Computed values

DFT-r2SCAN gives an Au-for-Co substitution (site 2 of 2) in hafnium zirconium cobalt silicide (Hf3Zr3Co4Si6) (Amm2) (1 in every 12 substituted) a substitution energy of 0.8 eV.
N12 gives a nanosheet of RhSbSe4 (C2/m) (thickness of 4 layers) an electron affinity of 4.5 eV.
DFT-PBEsol gives intermetallic La3LuNi4Sn2 (Amm2) a calculated band gap of 0.0 eV.
DFT (LDA) predicts that a neutral vacant In site (site 7 of 7) in In7PAs4Sb2 (R3m) (42-site supercell, all Δμ = 0 relative to the elemental phases) (remark: doubtful: it includes the strain energy of another functional's geometry) has a defect formation energy of 4.1 eV.
DFT-PBEsol gives a vanadium-for-Mo substitution (site 3 of 4) in tantalum molybdenum selenide (TaMo4Se10) (P1) (1 in every 8 substituted) (remark: doubtful: it includes the strain energy of another functional's geometry) a substitution energy of -0.1 eV.
DFT-PBEsol predicts that intermetallic Fe5Co2Ni5 (C2/m) has a density of 8.901 g/cm³, a mean distance to the nearest neighbour of 2.436 Å, a lattice constant a of 10.54 Å, a lattice constant b of 3.545 Å, a lattice constant c of 7.704 Å and a β of the conventional cell of 116.5 °.
DFT-HSE06 predicts that the (110) surface of gadolinium copper oxide (Gd3CuO6) (P-1) (8.8 Å thick film) (remark: doubtful: the cells may differ in a second way, such as a distortion that only some of them made, so their differences needn't come from the stated change) has a calculated band gap of 1.8 eV.
DFT-r2SCAN gives a Br-for-S substitution (site 1 of 2) in barium copper tin sulfide (BaCu2SnS4) (P3_121) (1 in every 12 substituted) a net spin moment of the cell of 0.966 μB and a largest spin moment on one atom of 0.134 μB.